Calculated properties

ZrPtO4 in I41md | DFT-r2SCAN | me*: 1.17 m_0
NaAgF2 in P21/m, no. 11 | HISS (remark: doubtful) | me*: 0.61 m_0
Li2BeSiTe4 in I-4, no. 82 | DFT-PBEsol | me*: 0.56 m_0
CsCdAs in C2/m, no. 12 | r2SCAN+D3(BJ) | me*: 0.21 m_0
TlInBr3 in R3, no. 146 | DFT-r2SCAN | me*: 0.43 m_0
LaInSe2 in Pmn21, no. 31 | TASK (remark: doubtful) | me*: 1.98 m_0
half-Heusler ZrRuTe | DFT (LDA) | me*: 0.43 m_0
BaPb2O3 in C2/c | AM05 | me*: 0.70 m_0